{"formula": "α-aluminium oxide", "case": "oxygen vacancy next to gallium at the aluminum position, charge +1, spin 1/2, about C1 symmetry, nucleus: O with 4 Al at 1.88 to 1.96 Å, 3.13 Å from the atom with the most spin", "xc": "HSE06", "remark": "this charge is never the stable one", "a_iso(¹⁷O) [MHz]": -19.1, "anisotropic part b of the ¹⁷O hyperfine interaction (A∥ = a_iso + 2b) [MHz]": -4.37, "¹⁷O quadrupole coupling constant [MHz]": 2.70, "quadrupolar asymmetry parameter ηQ": 0.35, "spin density integrated over the atom's Voronoi cell [electrons]": 0.035, "atomic s spin population ρs (PAW sphere) [electrons]": 0.002}